Computed values

[vdW-DF3-opt2] HgGa2Se2 (R-3m): net spin moment = 0.00 Bohr magnetons per atom
[DFT (r2SCAN)] orthorhombic Ca2GaSi3 (Imm2, No. 44): net spin moment = 0.00 Bohr magnetons per atom
[r²SCAN+rVV10] hexagonal Sr3Hf4Zn10 (P-6m2, No. 187) (remark: the magnetic order is undecided): net spin moment = 0.04 Bohr magnetons per atom
[DFT (r2SCAN)] triclinic Rb7Pb4O12 (P-1, No. 2) (remark: the magnetic order is undecided): net spin moment = 0.04 Bohr magnetons per atom
[DFT (r2SCAN)] cubic TeO2 (Ia-3, No. 206): net spin moment = 0.00 Bohr magnetons per atom
[HSE06+D3] orthorhombic AlSI (Pca2_1, No. 29): net spin moment = 0.00 Bohr magnetons per atom
[r²SCAN+rVV10] orthorhombic CsPbBr3: net spin moment = 0.00 Bohr magnetons per atom
[r²SCAN+U] NiTi13Ge2O32 (Immm): net spin moment = 0.00 Bohr magnetons per atom
[DFT (r2SCAN)] RhSnBr5 (P21): net spin moment = 0.00 Bohr magnetons per atom
[r²SCAN+rVV10] Sr16Ge3As2Te7 (P1): net spin moment = 0.00 Bohr magnetons per atom
[DFT (r2SCAN)] monoclinic AlIrF6 (P2_1/c, No. 14): net spin moment = 0.00 Bohr magnetons per atom
[hybrid DFT (HSE06)] Al2SiO5 (Pnnm): net spin moment = 0.00 Bohr magnetons per atom